GaVO2 (C2/m, no. 12) | r2SCAN+U | elastic tensor component C11: 182 GPa | elastic tensor component C12: 56.5 GPa | elastic tensor component C13: 93.1 GPa | elastic tensor component C22: 255 GPa | elastic tensor component C23: 80.3 GPa | elastic tensor component C33: 406 GPa
InOF (Pmmn) | r2SCAN+rVV10 | mh* (DOS): 12 m₀ | 300 K effective density of valence-band states NV: 9.9e+20 cm^-3 | VB1–VB2 splitting: 0.00 eV
KBiCl4 (C2/c, no. 15) | r2SCAN+rVV10 | me*: 9.40 m₀
La3Ni (P21/m, no. 11) | DFT (r2SCAN) | ΔHf: -0.14 eV per atom [experiment: La3Ni (Pnma): formation enthalpy -52.1 kJ/mol]
Y2Co2In (Immm, no. 71) | DFT (r2SCAN) | elastic tensor component C11: 116 GPa | elastic tensor component C12: 49.7 GPa | elastic tensor component C13: 69.0 GPa | elastic tensor component C22: 121 GPa | elastic tensor component C23: 34.9 GPa | elastic tensor component C33: 103 GPa
W2Mn3Si (R-3m, no. 166) | DFT (r2SCAN) | average volume of tungsten atoms by Bader partitioning: 15.8 Å3 | average volume of manganese atoms by Bader partitioning: 10.6 Å3 | average volume of silicon atoms by Bader partitioning: 12.8 Å3
Tl2MnBr4 (P21/m, no. 11) | r2SCAN+U+rVV10 | minimum manganese–bromine bond distance d_min: 2.48 Å | minimum thallium–bromine bond distance d_min: 3.27 Å
BaSr(O2)2 (C2/m, no. 12) | r2SCAN shifted to the HSE06 gap | long-wavelength refractive index: 1.79 | optical dielectric constant: 3.20 | refractive index at 589 nm: 1.81 | birefringence in the long-wavelength limit: 0.152 | birefringence at 589 nm: 0.159 | Abbe number: 47
BaPd2Sn3 (C2/m) | DFT (r2SCAN) | product of resistivity and electron mean free path along the least favourable axis: 35.8 ×10⁻¹⁶ Ω m²
HfMnAu4 (C2/m, no. 12) | DFT (r2SCAN) | logarithmic volume derivative of the magnetic moment: 0.26 | bulk modulus (K): 144 GPa
Bi4NiS7 (C2/m, no. 12) | DFT (r2SCAN) | electron effective mass along the a axis: 1.2 m₀ | me* along b: 1.2 m₀
NaBiTe2 (R-3m) | r2SCAN+rVV10 | mh (∥ ab): 0.55 m₀ | effective mass of holes in the c direction: 1.5 m₀
PdPtCuIn (I-4m2, no. 119) | DFT (r2SCAN) | Pd-site Vzz: 6.36 ×10²¹ V/m² | Pd-site field-gradient asymmetry parameter: 0.00 | Pd quadrupolar coupling constant CQ (absolute value): 101 MHz | highest Pd NQR frequency: 30.4 MHz | Cu-site Vzz: -2.11 ×10²¹ V/m² | Cu-site field-gradient asymmetry parameter: 0.00
Cs2HgOH (P21/m) | r2SCAN+rVV10 | ΔHf: -0.89 eV per atom
SrAuZn2Ga (Imm2, no. 44) | DFT (r2SCAN) | L*: 86 | CIELAB a* (+ red, − green): -2 | CIELAB b* (+ yellow, − blue): 2 | chroma C*: 3
NaTlSn2Se4 (P2/m, no. 10) | hybrid DFT (HSE06) | calculated Eg^SOC: 0.00 eV